With r2SCAN+rVV10, we obtain for CaSbAs₂ (P1̄) a net magnetic moment of 0.0 μB per atom.
Calculations on sodium tetrahydridogallate (P2₁/c) with r2SCAN yield a net magnetic moment of 0.0 μB per atom.
With r2SCAN+U, we obtain for the iron gallium oxide Fe₂₁Ga₇O₄₀ (C2) a net magnetic moment of 1.0 μB per atom.
Calculations on Re₂FePt intermetallic (P6̄m2) with r2SCAN yield a net magnetic moment of 0.0 μB per atom.
Calculations on the lithium copper oxide Li₂Cu₂O₃ (Ama2) with r2SCAN (remark: the magnetic order is undecided) yield a net magnetic moment of 0.1 μB per atom.
With r2SCAN, we obtain for chromium(II) telluride (P4₂/mmc) a net magnetic moment of 2.0 μB per atom. In experiments on CrTe (NiAs type, P63/mmc), the saturation moment per atom is 1.15 μB.
Calculations on the tungsten manganese cobalt boride W₃MnCo₄B₄ (Pm) with r2SCAN yield a net magnetic moment of 0.0 μB per atom.
Calculations on the yttrium scandium oxide Y₃ScO₆ (Ia3̄) with r2SCAN yield a net magnetic moment of 0.0 μB per atom.
With r2SCAN, we obtain for MgPtSn2 (P3m1) a net magnetic moment of 0.0 μB per atom.
Calculations on Ti₂MoFe₆ intermetallic (R3̄m) with r2SCAN yield a net magnetic moment of 1.4 μB per atom.
With r2SCAN, we obtain for the yttrium carbide Y₉C (R3̄m) a net magnetic moment of 0.0 μB per atom.
Calculations on the titanium germanide Ti₇Ge (P6̄m2) with r2SCAN yield a net magnetic moment of 0.0 μB per atom.
With r2SCAN, we obtain for the lanthanum gallium oxide LaGa₃O₆ (Pbcn) a net magnetic moment of 0.0 μB per atom.
With r2SCAN, we obtain for the calcium magnesium germanide CaMgGe₂ (P2₁/m) a net magnetic moment of 0.0 μB per atom.
With r2SCAN+U, we obtain for KSr2Ti2OsO9 (P4mm) a net magnetic moment of 0.0 μB per atom.
With r2SCAN, we obtain for V3GaC2 (P63/mmc) a net magnetic moment of 0.0 μB per atom.
With r2SCAN+U, we obtain for the nickel zirconium oxide Ni₂ZrO₄ (P4/mmm) a net magnetic moment of 0.0 μB per atom.
Calculations on GeRuO₄ (C2/m) with r2SCAN yield a net magnetic moment of 0.0 μB per atom.
Calculations on Fe21Ti9O40 (P1) with r2SCAN+U yield a net magnetic moment of 1.1 μB per atom.
With r2SCAN, we obtain for Zr₆NS₈O₃₃F₉ (P1) a net magnetic moment of 0.0 μB per atom.
With r2SCAN, we obtain for the zirconium carbide Zr₄C₃ (C2/m) a net magnetic moment of 0.0 μB per atom.
With r2SCANh, we obtain for Li3Mg3AlP4 (F-43m) a net magnetic moment of 0.0 μB per atom.
Calculations on Y2Pt3Si (P21) with r2SCAN yield a net magnetic moment of 0.0 μB per atom.
With HSE06, we obtain for Zr₇O₈N₄ (P1) a net magnetic moment of 0.0 μB per atom.